Simulation summary

* amorphous InGaZnO4, Ga atom (bonded to 4 O; 2.97 Å from the defect) at interstitial H (charge -1; as H on metal; nearest metals Zn at 1.7 Å, Zn at 1.8 Å, Ga at 3.0 Å, Ga at 3.0 Å and Zn at 3.2 Å): r²SCAN (remark: such values missed their lab check; a learned potential made the glass; usually not the lowest form at this charge) ⁷¹Ga quadrupolar coupling constant C_Q 13.9 MHz, asymmetry parameter of the nuclear quadrupole interaction 0.87